HSE06+BSE run on K3ScCl6 (space group R-3, #148) finished: binding energy of the lowest zero-momentum exciton = 2.350 eV, EX (lowest bright state) = 3.895 eV, BSE refractive index at 589 nm = 1.759
HSE06+BSE run on zircon-type LuPO4 (space group I41/amd), +3% uniaxial strain along [001] (remark: doubtful) finished: binding energy of the lowest zero-momentum exciton = 1.858 eV, EX (lowest bright state) = 6.030 eV, BSE refractive index at 589 nm = 1.872 [experimental value: unstrained LuPO4 (I41/amd): refractive index 1.675 (at 589 nm, in the basal plane)]
HSE06+BSE run on TiGeO4 (space group I-4m2, #119), biaxially strained by -2% in the (001) plane finished: binding energy of the lowest zero-momentum exciton = 0.439 eV, EX (lowest bright state) = 3.945 eV, BSE refractive index at 589 nm = 2.310
G0W0+BSE run on LiH4WNS4 (space group I-4) finished: binding energy of the lowest zero-momentum exciton = 1.150 eV, EX (lowest bright state) = 3.091 eV, BSE refractive index at 589 nm = 2.196